Calculated properties

Calculations on a tin–lanthanum defect pair (Sn_{Hf}–La_{Hf}) in monoclinic HfO2 [P21/c] (charge 0, spin 1/2, about C1 symmetry, nucleus: O with 1 O at 2.14 Å and 3 Hf at 2.16 to 2.18 Å, with the most spin) with HSE06 yield a ¹⁷O A-tensor eigenvalue of smallest magnitude of 29.0 MHz, a ¹⁷O A-tensor eigenvalue of intermediate magnitude of 29.7 MHz, a ¹⁷O principal hyperfine coupling constant (largest in magnitude) of -254 MHz and an A_iso^core(¹⁷O) of 80.9 MHz. With HSE06, we obtain for a silver substitutional on aluminum in corundum (Al2O3) (charge -1, spin 1/2, about C1 symmetry, nucleus: O with 3 Al at 1.77 to 1.89 Å and 1 Ag at 2.10 Å, 2.1 Å from the atom with the most spin) a ¹⁷O A-tensor eigenvalue of smallest magnitude of -2.18 MHz, a ¹⁷O A-tensor eigenvalue of intermediate magnitude of -2.26 MHz, a ¹⁷O principal hyperfine coupling constant (largest in magnitude) of -18.1 MHz and an A_iso^core(¹⁷O) of 3.79 MHz. Calculations on Mg on Hf's site next to Ta on Hf's site in HfZrO4 [Pc] (polar orthorhombic phase, Hf and Zr in alternate (001) planes, charge 0, spin 1/2, about C1 symmetry, nucleus: O with 2 Hf at 2.02 to 2.21 Å and 1 Zr at 2.17 Å, 2.62 Å from the atom with the most spin) with HSE06 yield a ¹⁷O A-tensor eigenvalue of smallest magnitude of -0.95 MHz, a ¹⁷O A-tensor eigenvalue of intermediate magnitude of -1.13 MHz, a ¹⁷O principal hyperfine coupling constant (largest in magnitude) of -33.7 MHz and an A_iso^core(¹⁷O) of 9.07 MHz.